Computed values

r2SCAN+U predicts that Lu₂Cu(SO₄)₂(TeO₃)₂ in #2 has a magnitude of C_Q(S) of 2.75 MHz and a highest nuclear quadrupole resonance frequency of sulfur of 1.38 MHz. DFT-r2SCAN gives Rb₂KNaPb₄ in #63 a magnitude of C_Q(K) of 1.41 MHz, a highest nuclear quadrupole resonance frequency of potassium of 0.769 MHz, an electric field gradient V_zz at Na of -1.49 ×10²¹ V/m², a sodium electric field gradient (EFG) asymmetry parameter of 0.03, a magnitude of C_Q(Na) of 3.74 MHz and a highest nuclear quadrupole resonance frequency of sodium of 1.87 MHz. DFT-r2SCAN gives CsBe2(BO3)F2 in R32 a magnitude of C_Q(Be) of 0.171 MHz, a highest nuclear quadrupole resonance frequency of beryllium of 0.086 MHz, an electric field gradient V_zz at B of 2.60 ×10²¹ V/m², a boron electric field gradient (EFG) asymmetry parameter of 0.00, a magnitude of C_Q(B) of 2.55 MHz and a highest nuclear quadrupole resonance frequency of boron of 1.28 MHz. r2SCAN+rVV10 gives K₂LiAsBr₆ in #148 a magnitude of C_Q(Li) of 0.0089 MHz, a highest nuclear quadrupole resonance frequency of lithium of 0.0045 MHz, an electric field gradient V_zz at As of -0.059 ×10²¹ V/m², an arsenic electric field gradient (EFG) asymmetry parameter of 0.00, a magnitude of C_Q(As) of 0.445 MHz and a highest nuclear quadrupole resonance frequency of arsenic of 0.222 MHz. DFT-r2SCAN gives HfZrAuZn in #38 a magnitude of C_Q(Zr) of 25.5 MHz, a highest nuclear quadrupole resonance frequency of zirconium of 7.41 MHz, an electric field gradient V_zz at Zn of 6.66 ×10²¹ V/m², a zinc electric field gradient (EFG) asymmetry parameter of 0.04, a magnitude of C_Q(Zn) of 19.7 MHz and a highest nuclear quadrupole resonance frequency of zinc of 5.89 MHz. DFT-r2SCAN gives Na₃Mg₂SbO₆ in #12 a magnitude of C_Q(Sb) of 38.9 MHz and a highest nuclear quadrupole resonance frequency of antimony of 11.4 MHz. DFT-r2SCAN predicts that Sr₂CaV₂O₈ in #166 has a magnitude of C_Q(Ca) of 4.82 MHz, a highest nuclear quadrupole resonance frequency of calcium of 1.03 MHz, an electric field gradient V_zz at V of -0.22 ×10²¹ V/m², a vanadium electric field gradient (EFG) asymmetry parameter of 0.00, a magnitude of C_Q(V) of 0.278 MHz and a highest nuclear quadrupole resonance frequency of vanadium of 0.060 MHz. r2SCAN+U predicts that SrPuBr₆ in #148 has a magnitude of C_Q(Br) of 106 MHz and a highest nuclear quadrupole resonance frequency of bromine of 53.6 MHz. DFT-r2SCAN predicts that CaZn₂N₂ in #164 has a magnitude of C_Q(Zn) of 13.7 MHz, a highest nuclear quadrupole resonance frequency of zinc of 4.10 MHz, an electric field gradient V_zz at N of -0.048 ×10²¹ V/m², a nitrogen electric field gradient (EFG) asymmetry parameter of 0.00, a magnitude of C_Q(N) of 0.024 MHz and a highest nuclear quadrupole resonance frequency of nitrogen of 0.018 MHz. r2SCAN+rVV10 gives C₈H₆ClN₃O in #2 a magnitude of C_Q(Cl) of 67.7 MHz and a highest nuclear quadrupole resonance frequency of chlorine of 33.9 MHz. r2SCAN+U+rVV10 predicts that CsKFeCl₄ in #4 has a magnitude of C_Q(K) of 1.73 MHz, a highest nuclear quadrupole resonance frequency of potassium of 0.939 MHz, an electric field gradient V_zz at Fe of 18.5 ×10²¹ V/m² and an iron electric field gradient (EFG) asymmetry parameter of 0.20. DFT-r2SCAN gives La₂CrTaN₅ in #4 a magnitude of C_Q(Ta) of 1854 MHz and a highest nuclear quadrupole resonance frequency of tantalum of 389 MHz. DFT-r2SCAN gives LaMgPd₂Al in #129 a magnitude of C_Q(Mg) of 0.953 MHz, a highest nuclear quadrupole resonance frequency of magnesium of 0.286 MHz, an electric field gradient V_zz at Al of -0.37 ×10²¹ V/m², an aluminum electric field gradient (EFG) asymmetry parameter of 0.00, a magnitude of C_Q(Al) of 1.31 MHz and a highest nuclear quadrupole resonance frequency of aluminum of 0.393 MHz. DFT-r2SCAN gives La2Pd4InSn in P-3m1 a magnitude of C_Q(In) of 358 MHz, a highest nuclear quadrupole resonance frequency of indium of 59.7 MHz, an electric field gradient V_zz at Sn of 7.30 ×10²¹ V/m² and a tin electric field gradient (EFG) asymmetry parameter of 0.00. r2SCAN+rVV10 predicts that Ba2MnGaS5 in Cmc21 has a magnitude of C_Q(Ga) of 21.0 MHz and a highest nuclear quadrupole resonance frequency of gallium of 10.5 MHz. DFT-r2SCAN predicts that LiMgIrCl₆ in #163 has a magnitude of C_Q(Mg) of 1.45 MHz, a highest nuclear quadrupole resonance frequency of magnesium of 0.434 MHz, an electric field gradient V_zz at Cl of 18.2 ×10²¹ V/m², a chlorine electric field gradient (EFG) asymmetry parameter of 0.63, a magnitude of C_Q(Cl) of 35.9 MHz and a highest nuclear quadrupole resonance frequency of chlorine of 19.1 MHz. r2SCAN+rVV10 gives Ba₂PtSbN in #123 a magnitude of C_Q(Sb) of 473 MHz, a highest nuclear quadrupole resonance frequency of antimony of 142 MHz, an electric field gradient V_zz at N of -2.56 ×10²¹ V/m², a nitrogen electric field gradient (EFG) asymmetry parameter of 0.00, a magnitude of C_Q(N) of 1.27 MHz and a highest nuclear quadrupole resonance frequency of nitrogen of 0.951 MHz. r2SCAN+rVV10 predicts that CsAlP₂Se₇ in #5 has a magnitude of C_Q(Al) of 2.09 MHz, a highest nuclear quadrupole resonance frequency of aluminum of 0.620 MHz, an electric field gradient V_zz at P of 2.52 ×10²¹ V/m² and a phosphorus electric field gradient (EFG) asymmetry parameter of 0.13. r2SCAN+rVV10 predicts that BaSrZnS₃ in #62 has a magnitude of C_Q(Sr) of 27.4 MHz, a highest nuclear quadrupole resonance frequency of strontium of 4.37 MHz, an electric field gradient V_zz at Zn of -3.55 ×10²¹ V/m², a zinc electric field gradient (EFG) asymmetry parameter of 0.01, a magnitude of C_Q(Zn) of 10.5 MHz and a highest nuclear quadrupole resonance frequency of zinc of 3.14 MHz. DFT-r2SCAN gives Ba₂Au₄ZnSn₃ in #115 a magnitude of C_Q(Zn) of 12.4 MHz and a highest nuclear quadrupole resonance frequency of zinc of 3.73 MHz. r2SCAN+rVV10 gives InZrSe₂ in #12 a magnitude of C_Q(Zr) of 13.7 MHz, a highest nuclear quadrupole resonance frequency of zirconium of 3.96 MHz, an electric field gradient V_zz at Se of 5.22 ×10²¹ V/m² and a selenium electric field gradient (EFG) asymmetry parameter of 0.27. DFT-r2SCAN gives LaAu₃Ge in #8 a magnitude of C_Q(Ge) of 10.2 MHz and a highest nuclear quadrupole resonance frequency of germanium of 1.66 MHz. DFT-r2SCAN gives Ca₂LaAl₆ in #191 a magnitude of C_Q(La) of 4.10 MHz, a highest nuclear quadrupole resonance frequency of lanthanum of 0.878 MHz, an electric field gradient V_zz at Al of 2.55 ×10²¹ V/m², an aluminum electric field gradient (EFG) asymmetry parameter of 0.45, a magnitude of C_Q(Al) of 9.04 MHz and a highest nuclear quadrupole resonance frequency of aluminum of 2.62 MHz. DFT-r2SCAN predicts that Nd₅As₂O₁₀Cl in #12 has a magnitude of C_Q(Cl) of 7.66 MHz and a highest nuclear quadrupole resonance frequency of chlorine of 4.29 MHz.